An O atom (bonded to 3 In; 3.63 Å from the defect) at an O vacancy (charge 0; the missing O was bonded to 3 In and 1 Ga; nearest metals In at 1.6 Å, In at 2.2 Å, In at 2.5 Å, Ga at 2.6 Å and Zn at 3.4 Å) in reduced-density amorphous InGaZnO4 (ρ = 4.75 g cm⁻³) was studied in HSE06 on r²SCAN geometries (remark: such values missed their lab check; a learned potential made the glass), where its oxygen-17 quadrupolar coupling C_Q equals 4.50 MHz.